Task: estimate the RPBE on rescaled r2SCAN geometries result for a freestanding 1.78-nm-thick (111)-oriented thin film of Ir (Fm-3m, no. 225) (8 atomic layers).
Answer: density of states at the Fermi level 1.05 states/(eV atom)

Q: What does r2SCAN on PBEsol geometries give for C atoms randomly occupying interstitial sites in W (Im-3m, no. 229) (12.0 per 100 lattice sites)?
A: The density of states at the Fermi level is 0.49 states/(eV atom).

Q: What does r2SCAN give for a free-standing 0.75 nm diameter [100] nanowire of Mo (Im-3m) (9 atoms per repeat) (remark: magnetic here, unlike the bulk, perhaps spuriously; functionals differ widely on its moments; another spin state competes)?
A: The density of states at the Fermi level is 1.07 states/(eV atom).

Task: estimate the r2SCAN result for a freestanding 1.51-nm-thick (0001)-oriented thin film of Os (P63/mmc, no. 194) (7 atomic layers).
Answer: density of states at the Fermi level 0.898 states/(eV atom)

Task: estimate the PBEsol result for vacancies created by randomly removing Mo atoms in molybdenum silicide (MoSi2) (I4/mmm, no. 139) (5.8 per 100 lattice sites, or 17% of the Mo sites).
Answer: density of states at the Fermi level 0.11 states/(eV atom)

Task: estimate the PBEsol on rescaled r2SCAN geometries result for an isolated [111] nanowire with a diameter of 0.56 nm, made of Ag (Fm-3m, no. 225) (10 atoms per repeat) (remark: partly reconstructed from the ideal cut).
Answer: density of states at the Fermi level 0.247 states/(eV atom)

Task: estimate the r2SCAN on rescaled PBEsol geometries result for a freestanding 1.2-nm-thick (110)-oriented thin film of Co-Al compound CoAl (Pm-3m, no. 221) (6 atomic layers, with 8.9 O atoms/nm² adsorbed in an ordered layer on the top face).
Answer: density of states at the Fermi level (per atom of the conductor) 0.476 states/(eV atom)

Q: What does r2SCAN on PBEsol geometries give for random substitution of niobium by silicon in niobium silicide (NbSi2) (P6222, no. 180) (12.2 per 100 lattice sites, or 37% of the Nb sites) (remark: the lattice partly rebuilt itself on relaxing)?
A: The density of states at the Fermi level is 0.32 states/(eV atom).

Task: estimate the RPBE on rescaled r2SCAN geometries result for a freestanding 0.21-nm-thick (111)-oriented thin film of Cu (Fm-3m, no. 225) (1 atomic layer).
Answer: density of states at the Fermi level 0.285 states/(eV atom)

Task: estimate the r2SCAN on PBEsol geometries result for randomly placed interstitial H atoms in Al3Sc (Pm-3m) (2.9 per 100 lattice sites, begun on the site that a learned potential chose) (remark: the interstitials may not be on their most stable site).
Answer: density of states at the Fermi level 0.30 states/(eV atom)

Q: What does r2SCAN on PBEsol geometries give for Ti54C36N10 (amorphous) (melt-quenched) (remark: some light atoms bonded to each other; a learned potential made the glass)?
A: The density of states at the Fermi level is 0.45 states/(eV atom).

Task: estimate the RPBE on rescaled r2SCAN geometries result for a freestanding 0.43-nm-thick (111)-oriented thin film of Ir-Al compound IrAl (Pm-3m, no. 221) (5 atomic layers, both faces Al-terminated).
Answer: density of states at the Fermi level 0.808 states/(eV atom)

Q: What does PBEsol on rescaled r2SCAN geometries give for a free-standing 0.67 nm thick (100) film of Mo3Si (Pm-3n) (5 atomic layers, both faces Mo/Si-terminated)?
A: The density of states at the Fermi level is 0.911 states/(eV atom).

Q: What does PBEsol on rescaled r2SCAN geometries give for an isolated [100] nanowire with a diameter of 0.87 nm, made of Au (Fm-3m, no. 225) (14 atoms per repeat) (remark: partly reconstructed from the ideal cut)?
A: The density of states at the Fermi level is 0.376 states/(eV atom).

Task: estimate the RPBE on rescaled r2SCAN geometries result for a freestanding 3.13-nm-thick (100)-oriented thin film of Ru-Al compound RuAl (Pm-3m, no. 221) (21 atomic layers, both faces Al-terminated).
Answer: density of states at the Fermi level 0.741 states/(eV atom)

Q: What does PBEsol give for an isolated [0001] nanowire with a diameter of 0.45 nm, made of Co (P63/mmc, no. 194) (6 atoms per repeat)?
A: The density of states at the Fermi level is 2.64 states/(eV atom).

Q: What does PBEsol on rescaled r2SCAN geometries give for a freestanding 1.13-nm-thick (111)-oriented thin film of Pt-Al compound PtAl (P213, no. 198) (16 atomic layers, unlike faces with the top one Pt-terminated and cut 0.87 Å above the next Al layer)?
A: The density of states at the Fermi level is 0.262 states/(eV atom).

Q: What does LDA on PBEsol geometries give for randomly placed interstitial H atoms in CoSi (P213) (3.1 per 100 lattice sites)?
A: The density of states at the Fermi level is 0.16 states/(eV atom).

Q: What does RPBE on rescaled r2SCAN geometries give for an isolated [10-10] nanowire with a diameter of 1.19 nm, made of tungsten carbide (WC) (P-6m2, no. 187) (54 atoms per repeat, as W27C27)?
A: The density of states at the Fermi level is 0.420 states/(eV atom).

Q: What does r2SCAN on PBEsol geometries give for random substitution of tantalum by aluminum in Al-Ta compound Al3Ta (I4/mmm, no. 139) (D022 structure, 6.2 per 100 lattice sites, or 25% of the Ta sites)?
A: The density of states at the Fermi level is 0.27 states/(eV atom).

Task: estimate the r2SCAN result for an isolated [100] nanowire with a diameter of 0.47 nm, made of ruthenium silicide (RuSi) (Pm-3m, no. 221) (4 atoms per repeat, as Ru2Si2).
Answer: density of states at the Fermi level 0.691 states/(eV atom)

Task: estimate the LDA on PBEsol geometries result for randomly placed Al atoms on Zr sites in ZrAl (Cmcm) (6.2 per 100 lattice sites, or 12% of the Zr sites).
Answer: density of states at the Fermi level 0.66 states/(eV atom)

Task: estimate the r2SCAN result for a free-standing 0.61 nm thick (110) film of NiAl (Pm-3m) (3 atomic layers, with 8.6 N atoms/nm² adsorbed in an ordered layer on the top face) (remark: the adsorbed layer is unstable against desorbing as molecules).
Answer: density of states at the Fermi level (per atom of the conductor) 0.536 states/(eV atom)

Task: estimate the r2SCAN result for a free-standing 0.47 nm diameter [100] nanowire of TiSi2 (Fddd) (with a the shortest axis and c the longest, 6 atoms per repeat, as Ti2Si4) (remark: partly reconstructed from the ideal cut; magnetic here, unlike the bulk, perhaps spuriously; another spin state competes).
Answer: density of states at the Fermi level (broadened, with the Fermi level inside its gap) 0.0043 states/(eV atom)